DFT results

Task: estimate the r2SCAN result for Sc3TiSn2C2 (space group P3m1).
Answer: optical reflectivity R at 450 nm 44 %, optical reflectivity R at 550 nm 50 %, optical reflectivity R at 633 nm 55 % and optical reflectivity R at 650 nm 55 %

Task: estimate the r2SCAN+U result for CuMn4O8 (space group C2/m).
Answer: electron effective mass 2.70 mₑ

Q: What does r2SCAN give for PdCu6Ge2 (space group Immm)?
A: The mean Pd Bader volume is 16.3 Å3, the mean Cu Bader volume is 11.9 Å3 and the mean Ge Bader volume is 15.8 Å3.

Q: What does r2SCAN+U give for MnAu2F8 (space group P21/c)?
A: The stiffness coefficient c44 is 15.0 GPa, the stiffness coefficient c55 is 22.0 GPa, the stiffness coefficient c66 is 5.4 GPa, the stiffness coefficient c15 is -0.4 GPa, the stiffness coefficient c25 is -2.3 GPa and the stiffness coefficient c35 is 6.4 GPa.

Task: estimate the r2SCAN result for Y3Sc5 (space group Pmm2).
Answer: stiffness coefficient c11 90.7 GPa, stiffness coefficient c12 21.5 GPa, stiffness coefficient c13 37.7 GPa, stiffness coefficient c22 89.5 GPa, stiffness coefficient c23 23.4 GPa and stiffness coefficient c33 92.0 GPa

Q: What does r2SCAN give for Nb2AsP (space group Imm2)?
A: The modulus of rigidity is 106 GPa, the elastic modulus (E) is 267 GPa, the lateral contraction ratio ν is 0.26, the crystal density is 7.22 g/cc, the bulk modulus is 181 GPa and the universal anisotropy index A^U is 0.45.

Task: estimate the r2SCAN result for Tb2NiAs2 (space group P63/mmc).
Answer: formation energy -1.43 eV atom⁻¹

Task: estimate the r2SCAN+U result for SrMnO2Br (space group Cmcm).
Answer: formation energy -2.45 eV atom⁻¹

Task: estimate the r2SCAN shifted to the HSE06 gap result for SrBePF (space group P4/nmm).
Answer: long-wavelength limit of the optical refractive index n_∞ 2.44, ε_inf 5.94, RI at 589 nm 2.62, optical anisotropy Δn in the long-wavelength limit 0.237, double refraction for 589 nm light 0.339 and photon energy at which the direct absorption coefficient reaches 1 μm⁻¹ 2.77 eV

Task: estimate the r2SCAN result for V2CrNi9 (space group P4/mmm).
Answer: imaginary dielectric function ε_2 (interband only) at 3 eV 20 and imaginary dielectric function ε_2 (interband only) at 5 eV 6.3

Task: estimate the r2SCAN result for Pt2AuTe3 (space group P-3m1).
Answer: optical reflectivity R at 450 nm 62 %, optical reflectivity R at 550 nm 61 %, optical reflectivity R at 633 nm 63 % and optical reflectivity R at 650 nm 63 %

Task: estimate the r2SCAN result for Hf3Co2Zn3 (space group P-62m).
Answer: magnetic moment per atom 0.00 Bohr magnetons per atom